Simulation summary

1. clean (110) surface of tungsten, reaction Hf(NEtMe)4 → C12H31HfN4* + H* (by C-H scission; Hf(NEtMe)4 = tetrakis(ethylmethylamido)hafnium) at a full inhibitor layer of acetic acid (bound by AcOH → C2H3O2* + ½ H2; 7.4 per nm²), lateral cell area 1.48 nm², under 10 Pa of gas: transition-state theory on r2SCAN+rVV10 (remark: not checked against measurements; from a constrained structure, not a true saddle; the inhibitors move aside, over an unknown barrier; with estimated vibrations) Arrhenius activation energy of the reaction from the adsorbed state (250 °C) 3.49 eV, log10 of the prefactor of the reaction from the adsorbed state in s⁻¹ (250 °C) 9.4, log10 of the rate constant of the reaction from the adsorbed state in s⁻¹ (250 °C) -24.3, log10 of the reaction probability per collision (250 °C) -39.2
2. amorphous In-Ga-Zn oxide (In:Ga:Zn = 4:1:1), O atom (bonded to 4 In; 2.72 Å from the defect) at an O vacancy holding one H (charge -1; as H on metal; the missing O was bonded to 3 In and 1 Zn; nearest metals Zn at 1.6 Å, In at 2.1 Å, In at 2.2 Å, In at 3.6 Å and In at 3.7 Å): HSE06 on r2SCAN geometries (remark: such values missed their lab check; a learned potential made the glass; it may ionize in a larger cell; metals trap two of the electrons, and in HSE06 such forms are almost never as stable as charge +1; includes a lasting rearrangement of the glass) quadrupole coupling C_Q of ¹⁷O 1.86 MHz